First-principles data

DFT-HSE06 gives rhombohedral Ta4Cr (R-3m, #166) a frequency of the lowest Γ-point optical mode (negative values denote imaginary frequencies) of 123.6 cm⁻¹. optB88-vdW gives tetragonal Ti2NbIn (P4/mmm, #123) (remark: doubtful: it includes the strain energy of another functional's geometry) a ΔHf of -0.14 eV atom⁻¹. rVV10 predicts that TiMo2S5Se (P3m1) has a second-order elastic constant C33 of 51.78 GPa, a second-order elastic constant C44 of 12.28 GPa and a ν (Hill average) of 0.263. PBEsol0 predicts that trigonal ordered Mg0.75Zn0.25O (P3m1, #156) (+2% uniaxial strain along [0001]) has a computed bandgap of 4.39 eV.